Simulation summary

Within optB88-vdW//r²SCAN+rVV10, RuO4 adsorbed on a full inhibitor layer of trimethoxy(phenyl)silane (bound by SiPh(OMe)3 + H* → SiC8H11O2* + CH4O; 2.1 per nm²), less one molecule per cell, on amorphous SiO2 with 4.1 OH/nm² (in-plane cell area 1.45 nm²) (remark: not checked against measurements; one patch of a glass that a learned potential made; the reference layer relaxed to a lower form; the slab has a lower form) is found to have a non-dissociative adsorption energy (negative if bound) of -0.67 eV.